Calculated properties

According to r²SCAN, CsZn4As3 [P4/mmm] (at 300 K) has a size of cubic forces relative to harmonic forces in per cent for classical thermal motion of 27, a percentage share of four-phonon interactions in the scattering of heat-conducting phonons of 16 and a wave-like tunneling share of κL in percent of 10.
According to r²SCAN, BeP2 [P21/c] (at 600 K) has a size of cubic forces relative to harmonic forces in per cent for classical thermal motion of 19, a percentage share of four-phonon interactions in the scattering of heat-conducting phonons of 9 and a wave-like tunneling share of κL in percent of 1.
According to r²SCAN, La₂OSeF₂ [P6₃/m] (temperature: 600 K) has a size of cubic forces relative to harmonic forces in per cent for classical thermal motion of 23, a percentage share of four-phonon interactions in the scattering of heat-conducting phonons of 9 and a wave-like tunneling share of κL in percent of 27.
According to r2SCAN+rVV10, ZnSnSbAs [R3m] (at 300 K) has a size of cubic forces relative to harmonic forces in per cent for classical thermal motion of 18, a percentage share of four-phonon interactions in the scattering of heat-conducting phonons of 14 and a wave-like tunneling share of κL in percent of 0.00.